Calculations on tetragonal TiZrPb2O6 [P4mm, No. 99] with DFT (PBE) yield a volume per atom of 14.4 Å^3/atom.